Computed values

- monoclinic Ti₆CN (C2): r²SCAN magnetization M 0.00 μB per atom
- tetragonal La₂SbO₂ (101) surface (I4/mmm): r²SCAN E_surf 0.61 J/m2
- monoclinic BiAl(BO₃)₂ (C2): HSE magnetization M 0.00 μB per atom
- B1 lead telluride (100) surface: r2SCAN+rVV10 electron affinity (semilocal DFT) 3.80 eV, depth of the valence band maximum below the vacuum level in semilocal DFT 4.82 eV [measured: PbTe (Fm-3m): ionisation energy 4.9 eV (photoemission threshold); PbTe (cubic, Fm-3m): electron affinity 4.6 eV (298 K)]
- RbLuSe2 (R-3m): r²SCAN shear modulus G 26 GPa, modulus of elasticity 65 GPa
- monoclinic K₂NaBP₂ (C2/m): the study of doping limits (r2SCAN, against HSE06's band edges) n-type doping limit below the conduction band minimum 0.51 eV, p-type doping limit above the VBM 0.10 eV, doping limit (lesser of n-type and p-type) 0.10 eV
- W5CoB18 (P3m1): r²SCAN bulk modulus B_0 281 GPa
- Ti3Cu4Al2 (P-3m1), (11-20) surface: r²SCAN E_surf 1.86 J/m2
- CdSiN2 (Pna21): r2SCAN+rVV10 mean atomic volume 11.8 Å3/atom
- tetragonal MgGa₂SiN₄ (I4̄2m): r2SCAN+rVV10 elongation of the Wulff shape 1, ECS flatness 1.008, fraction of the Wulff shape covered by the predominant {hkl} family 61 %, weighted surface energy γ̄ (Wulff shape) 2.40 J/m2, E_f of a 5 nm nanoparticle -0.824 eV atom⁻¹, Wulff shape sphericity Ψ 0.91
- orthorhombic CdGeAsP (I2₁2₁2₁): r²SCAN mean atomic volume 23.8 Å3/atom
- triclinic Ti₂ON₂ (P1), Y-for-Ti substitution: the study of a defect (r2SCAN, against HSE06's band edges) ΔE_f of the defect at midgap under optimal growth conditions for its formation 2.68 eV
- rhombohedral ordered K₀.₅Na₀.₅BiTi₂O₆ (R3): HSE calculated band-gap energy 4.19 eV
- orthorhombic ZrSnTe₄ (Cmc2₁): r2SCAN+rVV10 magnetization M 0.00 μB per atom
- trigonal Pt₂Al₃ (P3̄m1): r2SCAN+rVV10 bulk modulus B_0 173 GPa
- monoclinic MoCo₂₃Rh₂₄As₂₄ (Pm): r²SCAN shear modulus G 56 GPa, modulus of elasticity 154 GPa
- hexagonal ThPtGa (112̄1) surface (P6̄2m): r²SCAN H adsorption energy (r2SCAN) -0.61 eV, S adsorption energy (r2SCAN) -2.749 eV, E_ads(H) − E_ads(S) (r2SCAN) 2.13 eV
- tetragonal LiTaTeO₆ (101) surface (P4̄2₁m): r2SCAN+rVV10 (remark: may be polar) E_surf 1.14 J/m2
- tetragonal Zr₄CoPd (211) surface (P4/mcc), non-spin-polarized: r²SCAN E_surf 1.80 J/m2
- WC-type NbN (P-6m2), (10-10) surface: r²SCAN E_surf 2.87 J/m2
- tetragonal ordered Cd₀.₅Zn₀.₅GeP₂ (I4̄): r²SCAN density 4.38 g cm⁻³, E_hull (compound itself excluded from the hull) 12 meV/atom, cohesive energy (E_coh) 3.20 eV atom⁻¹
- monoclinic Hg₁₂Cd₁₁BeO₂₄ (332̄) surface (C2/m): r²SCAN E_surf 0.38 J/m2
- monoclinic ditellurium pentoxide (P2₁): HSE calculated minimum direct band gap 3.50 eV
- orthorhombic Y₆Ir₅ (001) surface (Immm): r²SCAN E_vac − E_F 2.88 eV
- rhombohedral Li₃SmCl₆ (R3): HSE (remark: 4f levels left out) calculated minimum direct band gap 6.44 eV, calculated band-gap energy (incl. SOC) 6.22 eV
- rhombohedral Y₂Hf₂N₃ (011̄8) surface (R3̄m): r²SCAN E_vac − E_F 2.68 eV
- orthorhombic BaGaF₅ (P2₁2₁2₁): r2SCAN+rVV10 ΔH_f -3.58 eV atom⁻¹
- orthorhombic Zr₃CTe (Cmcm): r²SCAN calculated band-gap energy 0.00 eV
- Zr2CoGe2 (C2/m), (311) surface: r²SCAN (remark: perhaps lowered by a distortion) E_surf 1.88 J/m2
- orthorhombic Li₄Pr₃Ge₄ (Immm): r²SCAN (remark: 4f moments left out) magnetization M 0.00 μB per atom
- orthorhombic ordered Hf₀.₁₂₅Ti₀.₈₇₅O₂ (Immm): r2SCANh ΔH_f -3.40 eV atom⁻¹
- NaW2O6 (Fm-3m): r²SCAN magnetization M 0.00 μB per atom